Calculated properties

## La3Fe2B2N3 [I4/mmm], (100) surface, 5.5 Å film
r2SCAN+rVV10 results
magnetic moment: 0.4 Bohr magnetons per atom

## Ba2SrFeO6 [I4/m]
GGA-PBEsol results
magnetic moment: 0.4 Bohr magnetons per atom